Computed values

Within ωB97M-V//ωB97X-D3(BJ), the gas-phase ion-pair formation e⁻ + CuCl(py) → Cu(py)⁺ + Cl⁻ + e⁻ (py: pyridine) (remark: not checked against measurements) is found to have a thermochemical threshold Eth(0 K) of 6.79 eV.

gaseous CF3CHF (name: 1,2,2,2-tetrafluoroethyl radical) was studied in CCSD(T)//ωB97X-D3(BJ) (remark: not checked against measurements), where its ionization energy without geometry relaxation equals 10.33 eV, its EA (vertical) equals 0.63 eV and its E(neutral) − E(anion) at the anion's equilibrium geometry equals 2.35 eV.

Within HSE06 on r²SCAN geometries, an O atom (bonded to 3 Ga; 2.56 Å from the defect) at an O vacancy holding one H (charge +1; as H on metal; the missing O was bonded to 3 Ga; nearest metals Ga at 1.7 Å, Ga at 1.9 Å, Ga at 2.1 Å, Ga at 3.3 Å and Ga at 3.4 Å) in amorphous Ga2O3 (remark: such values missed their lab check; a learned potential made the glass) is found to have a ¹⁷O C_Q of 5.70 MHz.

An inhibitor layer of trimethylamine (bound by NMe3 → C3H8N* + ½ H2) on clean (0001) surface of ruthenium (0.6 molecules per nm² in a 1.57 nm² surface cell) was studied in r²SCAN+rVV10, where its fractional coverage based on van der Waals radii equals 0.18, its largest opening diameter equals 9.8 Å and its average height of each molecule's highest atom above the surface equals 4.0 Å.

Within LAK on r²SCAN geometries, an In atom (bonded to 5 O; 3.82 Å from the defect) at an O vacancy (charge 0; the missing O was bonded to 1 In, 1 Ga and 2 Zn; nearest metals Ga at 1.5 Å, Zn at 1.5 Å, In at 2.2 Å, Zn at 2.5 Å and Zn at 3.6 Å) in a-InGaZnO4 obtained at a quenching rate of 3 K ps⁻¹ (remark: such values missed their lab check, which had only other elements; a learned potential made the glass) is found to have a quadrupole coupling constant C_Q of ¹¹⁵In of -109 MHz.

Within r2SCAN, C-substituted InP (F-43m, 1.56% C occupancy on the P site, 3.1×10²⁰ cm⁻³) (periodic impurity array (q = 0), undoped r2SCAN+rVV10 latt. params., w/o SOC) (remark: not checked against measurements) is found to have an impurity scattering potential for holes (rms matrix element times cell volume) at q = 0.46 Å⁻¹ and 0.16 eV from the valence band edge of 22 eV Å³.

A Sc substitutional (ScSi) in c-Si (charge 0, spin 1/2, about Cs symmetry, nucleus: Sc with 4 Si at 2.61 to 2.67 Å, part of the defect, 2.67 Å from the atom with the most spin) was studied in r²SCAN on HSE06 geometries (remark: sensitive to the k-mesh), where its net unpaired spin inside the atomic Voronoi polyhedron equals 0.188 electrons.

Within rev-vdW-DF2, atomic H adsorbed on Si-terminated tetragonal MoSi2(112) (remark: this method missed its lab check) is found to have a formation energy w.r.t. H2 gas of -0.52 eV.

the gas-phase reaction MgCp(SH) → MgCp + SH was studied in ωB97M-V//PBE0-D3(BJ) (remark: not checked against measurements), where its bond dissociation enthalpy at 298 K equals 365.4 kJ/mol, its Gibbs free energy change of the reaction at 298 K and 1 bar equals 331 kJ/mol, its Gibbs free energy change of the reaction at 500 K and 1 bar equals 306 kJ/mol and its Gibbs free energy change of the reaction at 700 K and 1 bar equals 280 kJ/mol.

Within r²SCAN+rVV10, the reaction O-H* + O-SiH2(NHtBu)* → (O)2SiH2* + tBuNH2 (later ligand exchange; following O-H* + SiH2(NHtBu)2 → O-SiH2(NHtBu)* + tBuNH2; the grafted Si is bonded to one O of the surface) on hydroxylated α-Al2O3(0001), with 15.3 bridging OH per nm² (1.37 nm² cell) (remark: not checked against measurements; the by-product is still bonded) is found to have a reaction energy, final state = products on the surface before desorption of 0.55 eV.

Within PBEsol + Landauer transport, C solute at the Σ19(116)[1-10] symmetric tilt GB in bcc Mo (interstitial solute, areal density 3.27 nm⁻²) (remark: the same calculation in r2SCAN missed its lab check on pure metals' clean boundaries; may not be converged) is found to have an impurity-induced excess boundary resistance (resistance × area) of 0.023 fΩ m², a resistance-area product of 0.843 fΩ m², an average reflection probability R of 51.8 % and a Landauer conductance per unit cross-sectional area of 0.6142 ×10¹⁵ S/m².

Within B2GP-PLYP-D3(BJ)//ωB97X-D3(BJ), the gas-phase dissociative ionization e⁻ + InCl2(dmae) → InCl(dmae)⁺ + Cl + 2 e⁻ (dmae: 2-dimethylaminoethoxo) (remark: not checked against measurements) is found to have a thermochemical threshold Eth(0 K) of 10.50 eV.